We ran r2SCAN+rVV10 on the reaction W-O + H2S → W-SH + H-O of one molecule with one W-O bond in a-WO₃ (precursor state, intact molecule beside a representative 1.93 Å bond in a 109° W–O–W bridge, target W bound to 6 O, departing O to 2 W) (remark: a learned potential made the glass; its cells are open ones, with large voids) and found that its distance of the departing oxygen atom from the attacked tungsten atom is 1.93 Å, its distance between the attacked W and the S of the molecule is 4.58 Å, its distance d(S–H) between the molecule's S and the H being transferred is 1.34 Å and its distance of the transferred hydrogen atom from the leaving oxygen atom is 2.99 Å.